With r²SCAN+rVV10, we obtain for the etch step H(g) → H (on the site's neighbour Ge), with the surface's Ge-Ge parted (the first reaction of H• near the Ge-Ge back bond of (*Ge)(*Si)(*SiH)GeH) on (100)-oriented Si0.5Ge0.5 with a 2×1 surface whose dimer atoms each carry one H (near the site: one Ge that starts bonded to Si at 2.38, Ge at 2.44, Ge at 2.44 and Ge at 2.46 Å, 1.22 nm² cell) (remark: one random arrangement of the alloy) a shift in the cell's outward dipole moment in the adsorbed-product state, referenced to the surface before the step of -0.06 e Å.

With r²SCAN+rVV10, we obtain for the etch step (*N)2(*NH)Ti(NH2) + HF(g) → (*N)2(*NH)TiF + NH3(g) (HF replacing NH2; Ti in place of the reacting Si atom) on β-Si3N4(0001) with 6.0 NH2 and 6.0 NH per nm² (1.50 nm² cell) (remark: the saddle covers only a later part of the step) an out-of-plane dipole change per cell at the transition state (relative to the surface before reaction, positive outwards) of -0.14 e Å.

With r²SCAN+rVV10, we obtain for the etch step (*As)2(*AsBr)GaBr → the surface without it + GaBr(g) (GaBr leaving; once the site has reacted with 1 Br2) on adsorbate-free GaAs(110) (supercell cross-section 1.35 nm²) (remark: a structure isn't fully relaxed; it's only for a move to another site; the saddle may be that of another motion) an out-of-plane dipole change per cell at the transition state (relative to the surface before reaction, positive outwards) of 0.09 e Å.

Calculations on the reaction Si-H* + InMe3 → Si-InMe2* + CH4 (ligand exchange on a hydrogen-ended surface) on H-passivated Si(110) with a single H on every outermost Si atom (slab area 1.25 nm² per cell) with r²SCAN+rVV10 yield a surface-normal dipole of the simulation cell at the TS minus that of the surface before reaction (positive outwards) of 0.36 e Å, a Hirshfeld (stockholder) charge of the reacting Si atom in the transition structure of -0.02 e, a Hirshfeld (stockholder) charge of the reacting H atom in the transition structure of -0.01 e, a Hirshfeld (stockholder) charge of the reacting In atom in the transition structure of 0.50 e, a Hirshfeld (stockholder) charge of the reacting C atom in the transition structure of -0.21 e and a change in outward dipole moment per cell from the pre-reaction to the post-reaction surface (any gaseous product removed) of 0.09 e Å.

Calculations on the reaction SiH2Cl2(g) + H* → SiH2Cl* + HCl(g) (exchange with a surface group; the molecule's Cl atom bonds to the surface group's H atom, and the rest of the molecule stays on the surface) at a surface N atom on H-covered AlN(000-1) (H on three top atoms in four, 1.00 nm² cell) with r²SCAN+rVV10 yield a surface-normal dipole of the simulation cell at the TS minus that of the surface before reaction (positive outwards) of -0.72 e Å and a change in outward dipole moment per cell from the pre-reaction to the post-reaction surface (any gaseous product removed) of -0.32 e Å.

Calculations on the etch step Br2(g) → 2 Br (each on 1 Ga) (Br2 breaking its Br-Br bond) on adsorbate-free GaSb(110) (supercell cross-section 1.58 nm²) with r²SCAN+rVV10 yield a shift in the cell's outward dipole moment in the adsorbed-product state, referenced to the surface before the step of -0.47 e Å.

Calculations on the reaction Al-O-H* + SiCl4 → Al-O-SiCl3* + HCl (next cycle's ligand exchange; following O-H* + AlMe3 → O-AlMe2* + CH4 and then O-AlMe2* + H2O → O-AlMe(OH)* + CH4 and then O-AlMe(OH)* + H2O → O-Al(OH)2* + CH4; the grafted Al is bonded to one O and one OH of the surface) on (101) face of α-cristobalite (SiO2) bearing 4.9 single silanols (≡Si–OH) per square nanometre (slab area 1.63 nm² per cell) with r²SCAN+rVV10 (remark: the starting surface has a lower form) yield a change in outward dipole moment per cell from the pre-reaction to the post-reaction surface (any gaseous product removed) of -0.13 e Å.

Calculations on the reaction O-H* + (O)2TaCl3* → (O)3TaCl2* + HCl (later ligand exchange; following O-H* + TaCl5 → O-TaCl4* + HCl and then O-H* + O-TaCl4* → (O)2TaCl3* + HCl; the grafted Ta is bonded to two O and one OH of the surface) on (0001) surface of α-Al2O3, hydroxylated with 15.3 bridging OH per nm² (slab area 1.37 nm² per cell) with r²SCAN+rVV10 yield a change in outward dipole moment per cell from the pre-reaction to the post-reaction surface (any gaseous product removed) of 0.02 e Å.

With r²SCAN+rVV10, we obtain for the reaction H2(g) + Cl* → H* + HCl(g) (exchange with a surface group; the molecule's H atom bonds to the surface group's Cl atom, and the rest of the molecule stays on the surface) at a surface Ga atom on otherwise clean GaP(110) (a neighbouring P bears H, 1.25 nm² cell) a change in outward dipole moment per cell from the pre-reaction to the post-reaction surface (any gaseous product removed) of 0.22 e Å.

Calculations on the etch step (*Ge)(*GeH)2Ge• + PF5(g) → (*Ge)(*GeH)2GeF + PF4(g) (the dangling bond taking F from PF5) on Ge(110), with one H on each top Ge atom (1.36 nm² cell) with r²SCAN+rVV10 yield an out-of-plane dipole change per cell at the transition state (relative to the surface before reaction, positive outwards) of -0.47 e Å, a partial atomic charge (Hirshfeld) of the reacting Ge in the transition structure of 0.12 e, a partial atomic charge (Hirshfeld) of the reacting P in the transition structure of 0.48 e, a partial atomic charge (Hirshfeld) of the reacting F in the transition structure of -0.15 e and a change in outward dipole moment per cell after the reaction step and removal of any gaseous product, relative to the surface before the step of -0.14 e Å.

With r²SCAN+rVV10, we obtain for the reaction N-GaCl2* + NH3 → N-GaCl(NH2)* + HCl (co-reactant's ligand exchange; following N-H* + GaCl3 → N-GaCl2* + HCl; the grafted Ga is bonded to one N and one NH2 of the surface) on GaN(10-10) passivated with one NH2 group per top-layer Ga and one H atom per top-layer N (slab area 0.99 nm² per cell) a change in outward dipole moment per cell from the pre-reaction to the post-reaction surface (any gaseous product removed) of 0.26 e Å.